When dissolved Y in Os (P63/mmc) is calculated with RPBE on r²SCAN geometries (remark: the same calculation in r2SCAN missed its lab check on differences between solutes), the activation energy for vacancy-mediated diffusion at equilibrium, referenced to the most stable site is 5.04 eV.
When zinc impurity atoms dissolved in Re (rhenium) (P63/mmc) is calculated with r²SCAN (remark: this method missed its lab check on differences between solutes), the activation energy for vacancy-mediated diffusion at equilibrium, referenced to the most stable site is 4.88 eV.
We ran PBEsol on r²SCAN geometries on lithium impurity atoms dissolved in Zr (zirconium) (P63/mmc) (remark: the same calculation in r2SCAN missed its lab check on differences between solutes) and found that its activation energy for vacancy-mediated diffusion at equilibrium, referenced to the most stable site is 2.66 eV.
When dissolved Si in Au (Fm-3m) is calculated with optB86b-vdW on r²SCAN geometries (remark: the same calculation in r2SCAN missed its lab check on differences between solutes; this route is in doubt), the activation energy for vacancy-mediated diffusion at equilibrium, referenced to the most stable site is 0.56 eV.